Computed values

1. monoclinic ordered Mg₀.₅Cd₀.₅Te (Pm, monoclinic): r2SCAN+rVV10 shifted to the HSE06 gap static refractive index n(0) 2.47, optical permittivity ε_opt 6.12, n at 589 nm 2.76, static electronic birefringence 0.043, birefringence Δn at 589 nm 0.108, optical absorption edge at 1 μm⁻¹ (direct transitions only) 2.21 eV
2. tetragonal K₂RaU₂O₇ (I4/mmm, tetragonal): r2SCAN+U shifted to the HSE06 gap static refractive index n(0) 1.91, optical permittivity ε_opt 3.65, n at 589 nm 1.95, static electronic birefringence 0.047, birefringence Δn at 589 nm 0.046, Abbe number Vd 33
3. monoclinic LiInMo₂O₈ (C2/c, monoclinic): r2SCAN shifted to the HSE06 gap static refractive index n(0) 2.23, optical permittivity ε_opt 4.97, n at 589 nm 2.31, static electronic birefringence 0.079, birefringence Δn at 589 nm 0.086, Abbe number Vd 21
4. cubic K₂FeNpO₆ (Fm3̄m, cubic): r2SCAN+U shifted to the HSE06 gap static refractive index n(0) 2.27, optical permittivity ε_opt 5.16, n at 589 nm 2.41, optical absorption edge at 1 μm⁻¹ (direct transitions only) 3.15 eV, calculated onset–gap separation (E_onset − E_gap) 0.72 eV, optical absorption edge at 10 μm⁻¹ (direct transitions only) 3.57 eV
5. monoclinic TlMnPuS₃ (P2₁/m, monoclinic): r2SCAN+rVV10 shifted to the HSE06 gap static refractive index n(0) 2.41, optical permittivity ε_opt 5.80, n at 589 nm 2.57, static electronic birefringence 0.222, birefringence Δn at 589 nm 0.319, optical absorption edge at 1 μm⁻¹ (direct transitions only) 2.53 eV
6. monoclinic C₁₂H₇LaN₂O₇ (Cc, monoclinic): r2SCAN+rVV10 shifted to the HSE06 gap static refractive index n(0) 1.92, optical permittivity ε_opt 3.70, n at 589 nm 2.04, static electronic birefringence 0.498, birefringence Δn at 589 nm 0.644, Abbe number Vd 8.4
7. tetragonal FrTlTe₂ (I4/mcm, tetragonal): r2SCAN shifted to the HSE06 gap + spin-orbit coupling static refractive index n(0) 2.78, optical permittivity ε_opt 7.71, n at 589 nm 3.25, static electronic birefringence 0.382, birefringence Δn at 589 nm 0.885, optical absorption edge at 1 μm⁻¹ (direct transitions only) 1.66 eV
8. tetragonal BaAg₂SiSe₄ (I4̄2m, tetragonal): r2SCAN+rVV10 shifted to the HSE06 gap static refractive index n(0) 2.55, optical permittivity ε_opt 6.51, n at 589 nm 2.77, static electronic birefringence 0.205, birefringence Δn at 589 nm 0.255, optical absorption edge at 1 μm⁻¹ (direct transitions only) 2.52 eV
9. MnH2P4O12 (P21/c): r2SCAN+U shifted to the HSE06 gap static refractive index n(0) 1.58, optical permittivity ε_opt 2.49, n at 589 nm 1.59, static electronic birefringence 0.047, birefringence Δn at 589 nm 0.048, Abbe number Vd 78
10. triclinic MgSe₂O₇ (P1̄, triclinic): r2SCAN shifted to the HSE06 gap static refractive index n(0) 1.66, optical permittivity ε_opt 2.74, n at 589 nm 1.68, static electronic birefringence 0.020, birefringence Δn at 589 nm 0.018, Abbe number Vd 46
11. monoclinic K₂ZrI₄Cl₂ (C2/m, monoclinic): r2SCAN+rVV10 shifted to the HSE06 gap static refractive index n(0) 2.04, optical permittivity ε_opt 4.16, n at 589 nm 2.18, static electronic birefringence 0.147, birefringence Δn at 589 nm 0.238, optical absorption edge at 1 μm⁻¹ (direct transitions only) 2.90 eV
12. Tl2SrSnCl6 (R3): r2SCAN+rVV10 shifted to the HSE06 gap static refractive index n(0) 1.93, optical permittivity ε_opt 3.73, n at 589 nm 1.99, static electronic birefringence 0.036, birefringence Δn at 589 nm 0.037, Abbe number Vd 21